Sn<sub>4</sub>S<sub>3</sub>Se<sub>4</sub>Te (Pm), neutral S antisite on the Se site (site 2 of 4), supercell size: 24 atoms; rVV10; N(E) within ~0.4 eV of E<sub>F</sub>: 0.176 states/eV per atom
Y<sub>2</sub>SSe<sub>2</sub> (R3m); GW (G₀W₀@r²SCAN); computed E<sub>gap</sub>: 3.20 eV